Task: estimate the PET-OMat-S (machine-learned potential) result for BaSrMgLaTe4 in P2/m.
Answer: modulus of rigidity (Hill average) 18.63 GPa, Young's modulus E in the Hill approximation 47.89 GPa, ν (Hill average) 0.285, longitudinal sound velocity vl (polycrystalline) 3.428 km s⁻¹, S-wave velocity of the polycrystalline material 1.879 km s⁻¹ and Debye temperature from elastic constants 190.0 K

Q: What does MACE-MPA-0 (machine-learned potential) give for Ti₃NbRu₃Co in No. 38?
A: The modulus of rigidity (Hill average) is 68.36 GPa, the Young's modulus E in the Hill approximation is 184.4 GPa, the ν (Hill average) is 0.348, the longitudinal sound velocity vl (polycrystalline) is 5.883 km s⁻¹, the S-wave velocity of the polycrystalline material is 2.838 km s⁻¹ and the Debye temperature from elastic constants is 388.2 K.

Task: estimate the PBEsol result for InAl₃SbAs₃ in No. 156.
Answer: modulus of rigidity (Hill average) 31.35 GPa, Young's modulus E in the Hill approximation 80.45 GPa, second-order elastic constant C11 106.9 GPa, second-order elastic constant C12 43.05 GPa and second-order elastic constant C13 32.46 GPa

Q: What does MACE-MPA-0 (machine-learned potential) give for Sc₂InGaO₆ in No. 146?
A: The modulus of rigidity (Hill average) is 72.60 GPa, the Young's modulus E in the Hill approximation is 190.2 GPa, the second-order elastic constant C11 is 281.7 GPa, the second-order elastic constant C12 is 138.5 GPa, the second-order elastic constant C13 is 104.0 GPa and the second-order elastic constant C33 is 249.8 GPa.

Q: What does MACE-MPA-0 (machine-learned potential) give for CaIrCoSi₂ in No. 5?
A: The modulus of rigidity (Hill average) is 63.44 GPa, the Young's modulus E in the Hill approximation is 160.9 GPa, the maximum zone-centre vibrational frequency of the computational cell is 373.8 cm^-1, the energy relative to the I4̄m2 ordering is 4.620 meV/atom, the ν (Hill average) is 0.268 and the longitudinal sound velocity vl (polycrystalline) is 5.272 km s⁻¹.

Q: What does MACE-MPA-0 (machine-learned potential) give for NaErO₂ in No. 141?
A: The modulus of rigidity (Hill average) is 61.59 GPa, the Young's modulus E in the Hill approximation is 152.9 GPa, the second-order elastic constant C11 is 216.8 GPa, the second-order elastic constant C12 is 90.52 GPa, the second-order elastic constant C13 is 58.43 GPa and the second-order elastic constant C33 is 107.3 GPa.

Task: estimate the r2SCAN+D3(BJ) result for C₆H₈N₃S₅Re in No. 2.
Answer: modulus of rigidity (Hill average) 4.72 GPa, Young's modulus E in the Hill approximation 12.59 GPa and ν (Hill average) 0.334

Q: What does SevenNet-0 (machine-learned potential) give for ZrGa₃ in No. 139?
A: The modulus of rigidity (Hill average) is 26.50 GPa, the Young's modulus E in the Hill approximation is 72.37 GPa, the second-order elastic constant C11 is 135.6 GPa, the second-order elastic constant C12 is 113.7 GPa, the second-order elastic constant C13 is 49.54 GPa and the second-order elastic constant C33 is 127.0 GPa.

Task: estimate the PET-OMat-S+D3(BJ) (machine-learned potential) result for Li₂LaSbTe₃S in No. 6.
Answer: modulus of rigidity (Hill average) 16.23 GPa, Young's modulus E in the Hill approximation 42.12 GPa, ν (Hill average) 0.297, longitudinal sound velocity vl (polycrystalline) 3.241 km s⁻¹, S-wave velocity of the polycrystalline material 1.741 km s⁻¹ and Debye temperature from elastic constants 193.6 K

Q: What does PET-OMat-S (machine-learned potential) give for MnCoPt₂Ni₂ in No. 10?
A: The modulus of rigidity (Hill average) is 82.93 GPa, the Young's modulus E in the Hill approximation is 217.3 GPa, the ν (Hill average) is 0.310, the longitudinal sound velocity vl (polycrystalline) is 4.765 km s⁻¹, the S-wave velocity of the polycrystalline material is 2.499 km s⁻¹ and the Debye temperature from elastic constants is 354.3 K.

Task: estimate the r2SCAN+D3(BJ) result for C7H6FN3O4S2 in P1.
Answer: modulus of rigidity (Hill average) 7.37 GPa, Young's modulus E in the Hill approximation 18.99 GPa and ν (Hill average) 0.288

Q: What does SevenNet-l3i5 (machine-learned potential) give for ordered Mg₀.₆Hg₀.₄Se in No. 160?
A: The modulus of rigidity (Hill average) is 15.59 GPa, the Young's modulus E in the Hill approximation is 41.73 GPa, the second-order elastic constant C11 is 68.98 GPa, the second-order elastic constant C12 is 33.47 GPa, the second-order elastic constant C13 is 28.13 GPa and the second-order elastic constant C33 is 70.82 GPa.